Computed values

Within DFT (r2SCAN), Rh$_{5}$NiLi$_{2}$B$_{2}$(100) in P4/mbm, no. 127 is found to have a workfunction of 3.75 eV.
MoGdO$_{3}$ in Pnma, no. 62 was studied in r²SCAN+U (remark: the magnetic order is undecided), where its net spin moment equals 0.00 μ_B/atom.
BaTeO$_{3}$(001) in P2$_{1}$/m, no. 11 was studied in DFT (r2SCAN), where its ionisation energy equals 5.34 eV.
Within DFT (r2SCAN), the (111) surface of Sc3AlO in Pm-3m is found to have a surface energy of 1.44 J m⁻².
FeW in Pm-3m, no. 221 was studied in r²SCAN with spin-orbit coupling in second variation, where its orbital magnetic moment of the most magnetic atom (r2SCAN) equals 0.117 μ_B.
The (100) surface of TiVN2 in I41/amd was studied in DFT (r2SCAN), where its workfunction equals 2.92 eV.
TiCoLa$_{2}$S$_{5}$ in Pnnm, no. 58 was studied in r²SCAN+rVV10, where its mass density equals 4.98 g/cc, its energy above the lowest-energy combination of other phases equals 40 meV atom⁻¹ and its cohesive energy E$_{c}$ equals 5.65 eV/atom.
Within r²SCAN+U+rVV10, FeAs$_{2}$F$_{13}$ in Pnma, no. 62 is found to have a heat of formation of -2.33 eV/atom.
Within DFT (r2SCAN), the (100) surface of CoRhAs in Pnma is found to have a surface energy of 1.04 J m⁻².
Be$_{13}$Si$_{3}$B$_{6}$C$_{2}$(102) in P-4m2, no. 115 was studied in DFT (r2SCAN) (remark: may be polar), where its surface energy equals 1.64 J m⁻².
Rb2CuFeCl6 in Fm-3m was studied in r²SCAN+U+rVV10, where its highest magnetic moment on any atom equals 3.91 μ_B, its saturation magnetisation μ_0M_s equals 0.00 T and its energy by which FM order is favored over the best competing order equals -71 meV per magnetic atom.
pyrochlore-type WO$_{3}$ was studied in r²SCAN+U, where its heat of formation equals -2.15 eV/atom. In experiments on WO3 (monoclinic, P21/c), the formation enthalpy is -842.7 kJ/mol (298 K).
Within DFT (r2SCAN), NiCs$_{2}$As$_{2}$ in Cmcm, no. 63 is found to have a mass density of 4.87 g/cc, an energy above the lowest-energy combination of other phases of -34 meV atom⁻¹ and a cohesive energy E$_{c}$ of 2.89 eV/atom.
Within r²SCAN+rVV10, cubic antiperovskite SnSr$_{3}$O is found to have a shear modulus G of 42 GPa and a Young's modulus E of 98 GPa.
Within DFT (r2SCAN), SnAuCu$_{2}$(100) in Pmmn, no. 59 is found to have a surface energy of 0.80 J m⁻².
Within DFT (r2SCAN), CuNi$_{2}$Mo in C2/m, no. 12 is found to have a mass density of 9.64 g/cc, an energy above the lowest-energy combination of other phases of 38 meV atom⁻¹, a cohesive energy E$_{c}$ of 4.71 eV/atom and a DOS at the Fermi level of 0.43 per eV per atom.
Within r²SCAN+U, NiCu$_{2}$O$_{3}$ in C2/m, no. 12 is found to have a heat of formation of -0.91 eV/atom.
Within r²SCAN+rVV10, Sc$_{2}$Te$_{2}$Se in Immm, no. 71 is found to have a net spin moment of 0.00 μ_B/atom.
GeIrO3 in Pm was studied in DFT (r2SCAN), where its mass density equals 10.09 g/cc, its energy above the lowest-energy combination of other phases equals 83 meV atom⁻¹, its cohesive energy E$_{c}$ equals 5.20 eV/atom and its DOS at the Fermi level equals 0.25 per eV per atom.
Within DFT (r2SCAN), AgCrGe$_{2}$ in Amm2, no. 38 is found to have a heat of formation of 0.04 eV/atom.
Mn2CoNi2 in C2/m was studied in DFT (r2SCAN), where its net spin moment equals 0.00 μ_B/atom.
Within DFT (r2SCAN), TaMnBaNaO$_{6}$(110) in F-43m, no. 216 is found to have a surface energy of 1.22 J m⁻².
WIn$_{3}$O$_{6}$ in R-3, no. 148 (transition: Néel) was studied in HSE06 fit to orders, Monte Carlo, where its antiferromagnetic ordering temperature T_N by HSE06 total-energy mapping equals 399 K.
Within r²SCAN+rVV10, TiTeF$_{8}$ in P2$_{1}$/c, no. 14 is found to have an average volume per atom of 13.8 Å³ per atom.